DFT results

r2SCAN+rVV10 run on Cs2SnSb2S6 [P-3, no. 147] finished: me* in the ab plane = 0.40 m_e, me*[001] = 2.3 m_e
r2SCAN+rVV10 run on Rb5AuO2Se [P4/mmm] finished: me* in the ab plane = 0.84 m_e, me*[001] = 1.7 m_e
r2SCAN run on KNbO(P2O7) [P21/c, no. 14] finished: conduction-band effective mass along a = 1.1 m_e
r2SCAN+rVV10 run on SrAl2Br8 [P2/c, no. 13] finished: me*[001] = 0.33 m_e, effective mass of electrons along the crystallographic b axis = 0.40 m_e, electron effective mass perpendicular to the bc plane = 0.79 m_e
r2SCAN+rVV10 run on C5H14AsF3O2P2 [P-1, no. 2] finished: effective mass mn* for electrons 16° away from [011] = 1.8 m_e, effective mass mn* for electrons 13° away from [01−1] = 1.9 m_e, electron effective mass m* along a direction tilted 16° from the reciprocal axis a* = 7.1 m_e
r2SCAN+rVV10 run on LiGaCl4 [I-4, no. 82] finished: me* in the ab plane = 0.65 m_e, me*[001] = 0.76 m_e
r2SCAN run on K2Po(OH)6 [R-3, no. 148] finished: me* in the ab plane = 0.84 m_e, me*[001] = 0.63 m_e
r2SCAN+U run on CaMn2(PO4)2 [C2/c] finished: effective mass of electrons along the crystallographic b axis = 0.53 m_e, effective electron mass at 7° to the c direction = 0.62 m_e, electron effective mass m* along a direction tilted 7° from the reciprocal axis a* = 0.68 m_e